[r2SCAN+rVV10] h-BN-like bulk Al0.67Sc0.33N (layers kept flat) with 6.25% of the cations replaced by Ca and 2.08% of the N atoms removed for charge compensation, fully relaxed, single Al29Sc16Ca3N47 SQS: volume per cation site = 22.68 Å³, c/a ratio = 1.234
[harmonic transition-state theory on r2SCAN+rVV10//rev-vdW-DF2] the reaction Rh(C2H4)2(Cp)* + O* → Rh(cyclo[CCHCHCHCH])(C2H4)2* + OH* on Rh(211) (remark: the same calculation in rev-vdW-DF2 missed its lab check on barriers; the slab's lower magnetic state isn't used): log10 of the forward rate constant in s⁻¹ (200 °C, per site at unit coverages) = 0.8, log10 of the forward rate constant in s⁻¹ (300 °C, per site at unit coverages) = 2.9, log10 of the forward rate constant in s⁻¹ (400 °C, per site at unit coverages) = 4.4, log10 of the backward rate constant in s⁻¹ (300 °C, per site at unit coverages) = -12.7
[DD-r2SCAN] monoclinic HfO2 (P21/c), W on Hf's site, net spin 1 μB at charge +1 and 2 μB at charge 0 (remark: such barriers missed their lab check, and real ones can be far lower): classical capture barrier from the configuration-coordinate curves (electron capture at charge +1) = 0.77 eV, Marcus capture barrier (electron capture at charge +1) = 0.78 eV
[DD-PBE0] N-doped amorphous In-Ga-O (one N_O, In:Ga = 2:1), O site originally coordinated by Ga (1.90 Å) and two In (2.03 and 2.18 Å) (remark: a learned potential made the glass; not checked against measurements, and a related check on crystals missed; a single hole may be bound too weakly; one site in one model): effective correlation energy U = 0.13 eV
[transition-state theory on rev-vdW-DF2//r2SCAN+rVV10] amorphous Si3N4 with 4.3 NH2 and 4.3 NH per nm², reaction N-H* + MoCl5 → N-MoCl4* + HCl at a full inhibitor layer of butylamine (bound by BuNH2 → C4H11N*; 1.7 per nm²), 1.16 nm² cell, gas at 10 Pa (remark: not checked against measurements; an unconfirmed saddle; its edge-sharing tetrahedra may be unusually reactive; one patch of a glass that a learned potential made; the slab has a lower form; with estimated vibrations): Arrhenius activation energy of the reaction from the adsorbed state (400 °C) = 0.40 eV, log10 of the rate constant of the reaction from the adsorbed state in s⁻¹ (400 °C) = 10.2, log10 of the reverse rate constant in s⁻¹ (400 °C) = 11.8, log10 of the reaction probability per collision (400 °C) = 0.0
[r2SCAN ΔSCF] diamond cubic silicon (No. 227), antimony–selenium complex (SbSi–SeSi), charge +1, atom: Si with 3 Si at 2.34 to 2.35 Å and 1 Se at 2.40 Å, 2.4 Å from the defect (remark: such values missed their lab check; one k-point can split like atoms by about 0.3 eV; the frozen core may make Si's shifts 10 to 20% too large): core-level Si 2p binding-energy shift (relative to the perfect crystal) = 0.97 eV, initial-state part of the Si 2p shift (relative to the perfect crystal) = 1.04 eV, final-state (screening) part of the Si 2p shift (relative to the perfect crystal) = -0.07 eV
[harmonic transition-state theory on RPBE//rev-vdW-DF2] MoSi2(110) surface step HCN(a) → CN(a) + H(a) (tetragonal phase, Mo/Si-terminated) (remark: a much lower path may exist): log10 of the forward rate constant in s⁻¹ (200 °C) = -0.4, log10 of the forward rate constant in s⁻¹ (300 °C) = 2.2, log10 of the forward rate constant in s⁻¹ (400 °C) = 4.0, log10 of the backward rate constant in s⁻¹ (300 °C, per site at unit coverages) = 8.2, log10 of the reaction probability per collision from the gas (300 °C) = -2.8
[PBEsol ΔSCF on r2SCAN+rVV10 geometries] OH-terminated α-cristobalite SiO2(101) bearing 4.9 single Si–OH groups per square nanometer, C atom (in C4H14N3Zr; bonded to 3 H and N; one of 4 alike) of the adsorbed product of the step O-Zr(NMe2)3* + NH3 → O-Zr(NH2)(NMe2)2* + HNMe2 (earlier: Zr(NMe2)4 binds at O-H and loses NMe2 as HNMe2), at a coverage of 0.61/nm² (remark: its lab check passed, but had no case like this; the product may have lower forms): core-level C 1s binding energy (from the vacuum level of the adsorbate-free surface, calibrated to one measured line) = 290.74 eV
[binary-encounter-Bethe (BEB) theory on Hartree-Fock orbitals with an ωB97M-V threshold] gaseous Sb(OH), name: hydroxoantimony (remark: not checked against measurements): total electron-impact ionization cross section at 10 eV = 0.492 Å², total electron-impact ionization cross section at 12 eV = 1.07 Å², total electron-impact ionization cross section at 15 eV = 1.99 Å², total electron-impact ionization cross section at 20 eV = 3.39 Å², total electron-impact ionization cross section at 30 eV = 5.16 Å², total electron-impact ionization cross section at 50 eV = 6.28 Å²
[HSE06 on r2SCAN geometries] InGaZnO4 quenched into the amorphous state at 3 K ps⁻¹, Ga atom (bonded to 4 O at 1.81 to 1.92 Å) (the lower in coupling of 2 such), quenched, defect-free, sample ID 2 (remark: such values missed their lab check; a learned potential made the glass): quadrupole coupling C_Q of ⁷¹Ga = -17.2 MHz
[ωB97M-V//ωB97X-D3(BJ)] gaseous SiH2(NEt2), name: (diethylamido)dihydridosilicon: change in the cation's energy on relaxing from the neutral's geometry = -0.86 eV, change in the anion's energy on relaxing from the neutral's geometry = -0.71 eV
[rev-vdW-DF2] the reaction Mo(CH2CHCH2)Cp(CO)2(g) + 4 N2H4(g) → Mo(s) + 8 HCN(g) + 2 CO(g) + 9 H2(g) (remark: this method missed its lab check, putting depositions too far uphill): electronic reaction energy = 11.11 eV, reaction free energy with each gas at 1 bar (200 °C) = -0.92 eV, reaction free energy with each gas at 1 bar (300 °C) = -2.89 eV, reaction free energy with each gas at 1 bar (400 °C) = -4.88 eV